Q: What does TPSS give for MgPt2Al (#139)?
A: The formation enthalpy is -0.90 eV/atom.

Q: What does DFT (r2SCAN) give for Li2HgBr2I2 (#1)?
A: The formation enthalpy is -1.20 eV/atom.

Q: What does DFT (LDA) give for Hf2SnS3Te3 (#156) (remark: doubtful: it includes the strain energy of another functional's geometry)?
A: The formation enthalpy is -0.85 eV/atom.

Q: What does MACE-MPA-0 (machine-learned potential) give for Pb2SrS3 (#164)?
A: The formation enthalpy is -1.07 eV/atom.

Task: estimate the DFT-PBEsol result for Li2BaO2 (P-3m1).
Answer: formation enthalpy -2.03 eV/atom

Q: What does PET-OMat-S (machine-learned potential) give for GaAlPN (P3m1)?
A: The formation enthalpy is -0.41 eV/atom.

Task: estimate the PET-MAD-S 1.6 (machine-learned potential) result for Ta3Mo5 (#65).
Answer: formation enthalpy -0.16 eV/atom

Q: What does DFT (LDA) give for Nb5WC3 (#156)?
A: The formation enthalpy is -0.47 eV/atom.

Q: What does mBEEF give for Cd3MgO4 (#47)?
A: The formation enthalpy is -1.55 eV/atom.

Task: estimate the PET-OMat-S (machine-learned potential) result for Ge2SSe3 (#5).
Answer: formation enthalpy -0.27 eV/atom

Q: What does hybrid DFT (HSE06) give for MgCd2STe2 (#5) (remark: doubtful)?
A: The formation enthalpy is -0.67 eV/atom.

Q: What does SOGGA give for In2AuSn2 (#156)?
A: The formation enthalpy is -0.07 eV/atom.

Q: What does DFT-PBEsol give for AgRhCu3 (#10)?
A: The formation enthalpy is 0.17 eV/atom.

Task: estimate the vdW-DF3-opt2 result for Cu6SeS3 (#146).
Answer: formation enthalpy -0.17 eV/atom

Task: estimate the WC result for RhNiIn2 (#225).
Answer: formation enthalpy -0.26 eV/atom

Q: What does WC give for Y2CoRh2Ge (#12) (remark: doubtful: it includes the strain energy of another functional's geometry)?
A: The formation enthalpy is -0.73 eV/atom.